Computed values

NbW4 (Fmmm), -2% uniaxial strain along [010] by DFT (PBEsol) -> longest distance from Nb to its first shell of neighbours 2.818 Å, mean transverse strain 0.640 %
SbGaPAs (P3m1) by PET-OMat-S (machine-learned potential) -> lowest optical phonon at the zone centre (negative if imaginary) 34.67 cm⁻¹